First-principles data

When triclinic Mn3PdO8·4H2O in No. 2 is calculated with r2SCAN+rVV10, the theoretical density is 3.34 g/cm^3, the decomposition energy ΔEd (compound minus competing phases) is 72 meV atom⁻¹ and the E_coh is 4.12 eV/atom.

We ran r2SCAN on tetragonal Rh15IrAs8 in No. 111 and found that its theoretical density is 10.50 g/cm^3, its decomposition energy ΔEd (compound minus competing phases) is 13 meV atom⁻¹, its E_coh is 5.15 eV/atom and its DOS at EF is 0.32 per eV per atom.